LiLa2FeO6 (space group R-3), Si substituting for Li, 1 in 4
functional: r2SCAN
remark: not the ground state
unit-cell parameter a: 5.468 Å
unit-cell edge length c: 13.15 Å
average nearest-neighbor distance at the 6-coordinate dopant site: 1.796 Å
volumetric strain based on volume per atom: 1.221 %

3R-gallium selenide, vanadium substitutional on gallium (site 2 of 2), 7.14% V
functional: r2SCAN+rVV10
unit-cell parameter a: 3.765 Å
unit-cell edge length c: 24.11 Å
average nearest-neighbor distance at the 4-coordinate dopant site: 2.468 Å
volumetric strain based on volume per atom: 0.532 %

Ge6SnSe8, sheet
functional: PBEsol
unit-cell parameter a: 9.072 Å
lattice constant b: 9.090 Å
thickness t measured between outermost atomic centres: 3.004 Å

U2SbN2 (space group P-3m1)
functional: PBEsol
unit-cell parameter a: 3.814 Å
unit-cell edge length c: 7.139 Å